First-principles data

When Pt substituting for Co (next to 7 Co, 6 Ge and 1 Ni) in Co5Ni2Ge4 in P3m1 (1 in 15) is calculated with optPBE-vdW (remark: doubtful: it includes the strain energy of another functional's geometry), the substitution energy is -0.02 eV.

When cubic Zr₃SnO₈ in #215 is calculated with DFT-PBEsol, the longitudinal speed of sound in a polycrystal is 6.760 km/s, the transverse speed of sound in a polycrystal is 2.891 km/s and the elastic Debye temperature is 436.8 K.

When the (100) surface of Sr2CeO4 in Pbam (6.1 Å film) is calculated with r²SCAN+D3(BJ), the electron affinity is 2.51 eV.

When fluorine-site bromine (Br_{F}) in a sheet of copper(III) fluoride (on 1 of 24 sublattice sites) is calculated with HISS (remark: doubtful), the ionization energy is 11.09 eV.

We ran MGGAC on tetragonal PdZrAs₂(1 0 0) in #129 (film thickness 9.7 Å) and found that its density of states within about 0.2 eV of the Fermi level is 0.483 states/eV per atom.

When Te substituting for Se in Cd3S2Se in Fdd2 (1 in 4) is calculated with PBEsol+D3(BJ) (remark: doubtful: it includes the strain energy of another functional's geometry), the substitution energy is 0.65 eV.

When a free-standing 2D crystal of Te₂SeO₇ is calculated with DFT-r2SCAN, the ionization energy is 8.47 eV.

When neutral antisite copper on the ruthenium sublattice (Cu_{Ru}) in tetragonal RuCuAl₄ in #123 (24-atom cell, μi = μi(pure element)) is calculated with MACE-MPA-0 (machine-learned potential), the formation energy is 0.58 eV.

When tetragonal Hf₂WGa₂(1 0 0) in #127 (film thickness 3.4 Å) is calculated with DFT (LDA), the density of states within about 0.2 eV of the Fermi level is 1.093 states/eV per atom.

We ran r²SCAN+D3(BJ)-ATM on a neutral N vacancy (site 2 of 3) in In4N3As in P3m1 (32-atom cell, from the pure elements) and found that its formation energy is 1.83 eV.

We ran DFT-HSE06 on titanium-site vanadium in cubic Ti₆Ir₇Al₁₆ in #225 (on 1 of 6 sublattice sites) and found that its substitution energy is 0.44 eV.

We ran DFT-PBEsol on the (11-20) surface of IrCo3Ni in R3m (7.7 Å film) and found that its mean distance to the nearest neighbour is 2.374 Å, its distance between the film's outermost nuclei is 6.472 Å and its shortest distance between two atoms is 2.312 Å.

When MgCdHg3S5 in R3m is calculated with r²SCAN+D3(BJ), the volume is 24.8 Å³ per atom.

We ran DFT-r2SCAN on MnN in I4/m and found that its volume is 10.6 Å³ per atom.

We ran DFT (LDA) on a neutral P-on-Al antisite (site 5 of 5) in GaAl5P3As3 in Pmm2 (24-atom cell, from the pure elements) (remark: doubtful: it includes the strain energy of another functional's geometry) and found that its formation energy is 2.71 eV.

When cubic Ba₂LaRuS₆ in #225 is calculated with DFT-r2SCAN (remark: not the ground state), the magnetic moment is 0.30 μB per atom.

We ran r²SCAN+D3(BJ) on hexagonal Ca₃CuIn₃Si₂(101̄0) in #189 (film thickness 6.2 Å) (remark: doubtful: it includes the strain energy of another functional's geometry) and found that its surface energy is 1.20 J/m².

We ran PBEsol+DMFT on Ti2Mn2Ir2AlGe in P-4m2 and found that its largest lasting moment of a d shell in the paramagnet is 0.640 μB and its largest instantaneous moment of a d shell is 1.939 μB.

When the (11-20) surface of Li2TeF6 in P-31m (10.1 Å film) is calculated with HSEsol, the ionization energy is 8.70 eV.

When tetragonal Sc₂Ge in #129 is calculated with DFT (LDA), the density of states within about 0.2 eV of the Fermi level is 0.881 states/eV per atom.

When rhombohedral VZrCN(112̄0) in #166 (film thickness 7.7 Å) is calculated with DFT-r2SCAN, the surface energy is 2.51 J/m².

When the (010) surface of La3RuSn in P21/m (7.2 Å film) is calculated with DFT-PBEsol, the work function is 2.32 eV.

When orthorhombic Ba₃Pd₂Ga₂ in #71 is calculated with TASK, the density of states within about 0.2 eV of the Fermi level is 0.542 states/eV per atom.

We ran DFT-PBEsol on a neutral vacant nickel site (Va_{Ni}) (site 2 of 3) in orthorhombic Fe₄RhNi₃ in #51 (32-atom cell, μi = μi(pure element)) and found that its formation energy is 2.22 eV.

We ran DFT (LDA) on CdGa2SnO6 in C2/c (remark: doubtful: it includes the strain energy of another functional's geometry) and found that its formation energy is -1.76 eV per atom.

When tetragonal V₅Mo₄ in #139 is calculated with DFT-r2SCAN, the lattice constant a is 9.154 Å and the lattice constant c is 3.053 Å.

When a slab cut parallel to the (100) plane of CaScTaIr₂ (thickness of about 9 Å, with substitution of the outermost Ir by Cu) is calculated with DFT-PBEsol, the mean distance to the nearest neighbour is 2.572 Å, the height between the outermost atoms is 6.552 Å and the distance from a replaced site to the nearest atom of the rest of the film is 2.490 Å.

We ran r²SCAN+D3(BJ) on a neutral vacant tin site (Va_{Sn}) (site 2 of 2) in monoclinic Zr₂Sn₃Se₁₀ in #12 (30-atom cell, μi = μi(pure element)) (remark: doubtful: the cell, or its vacuum, may be too small for this result) and found that its formation energy is 3.17 eV.

We ran MACE-MPA-0 (machine-learned potential) on monoclinic Mn₃Rh₂Se₈ in #12 (remark: not the ground state) and found that its volume is 22.3 Å³ per atom.

When monoclinic GaAlS₂Se(0 1 0) in #8 (film thickness 5.6 Å) is calculated with DFT-PBEsol (remark: doubtful: the cells may differ in a second way, such as a distortion that only some of them made, so their differences needn't come from the stated change), the ionization energy is 6.21 eV.

When a neutral vacant platinum site (Va_{Pt}) (5-fold site) in orthorhombic Ca₂Pt₃PdSi₄ in #21 (30-atom cell, μi = μi(pure element)) is calculated with DFT-PBEsol (remark: doubtful), the formation energy is 3.13 eV.

We ran DFT-HSE06 on tetragonal Y₂IrIn(1 1 0) in #123 (film thickness 7.3 Å) (remark: doubtful: it includes the strain energy of another functional's geometry) and found that its surface energy is 1.11 J/m².